DFT results

r2SCAN predicts that tetragonal Nb3S (I-42m, no. 121) has a C11 of 292 GPa, a C12 of 143 GPa, a C13 of 143 GPa, a C33 of 342 GPa, a C44 of 84.6 GPa and a C66 of 102 GPa.